{"formula": "lithium nickel carbide LiNi3C", "sg": "Pm-3m", "xc": "LDA", "magnetic moment [μB/atom]": 0.0}
{"formula": "iron(II) sulphate", "sg": "C2/c", "case": "using the CuSO4 cell parameters", "xc": "PBEsol", "average nearest-neighbor distance [angstrom]": 1.575, "average nearest-neighbor distance at the 4-coordinate Fe site [angstrom]": 2.016}